DFT results

We ran GGA-PBE on a (11-20)-oriented trigonal Y3C2Br surface in P-3m1 (3.6-Å-thick slab) and found that its ionization potential is 1.2 eV.
We ran revPBE on a (0001)-oriented hexagonal close-packed Zn surface (7.0-Å-thick slab) (remark: doubtful: it includes the strain energy of another functional's geometry) and found that its surface energy is 0.1 J/m2. Experimentally, it has a surface energy of 0.575 J/m² (hcp, single crystal, (0001) face, cleavage).
When monoclinic InGaBAlP4 in Pm is calculated with PBEsol0, the calculated band gap is 2.0 eV.
We ran vdW-DF on a neutral Mo vacancy (site 1 of 3) in WMo3S8 in Pmm2 (24-atom cell) (remark: doubtful: the moment doesn't fit the electron count, so bands are partly filled on this k-mesh) and found that its net spin moment of the cell is 1.843 μB and its largest spin moment on one atom is 0.269 μB.